DFT results

Calculations on hydrogen in an interstitial position (Hᵢ) in Li₂HgSiO₄ (Pmn2₁) with a hydrogen-like model (on r²SCAN's band mass) (remark: a hydrogen-like estimate) yield an interstitial hydrogen's donor level below the conduction-band bottom, by HSE06 of 0.06 eV and a defect's deepest level by HSE06, from the nearer band edge of 0.06 eV.